First-principles data

1. Si(001)/Si4O5N2 interface, Si dangling bond (backed by three Si, a model of the Pb1 centre) with Al in place of the Si near the interface, 1.1 Å into the Si from interface 2: HSE06 (remark: one site in one model; a hybrid's energy for a metal is a doubtful reference; not checked against measurements) passivation reaction energy (negative if exothermic) exchanging atoms with fcc Al and Si (Fermi level at mid-gap of Si) -0.14 eV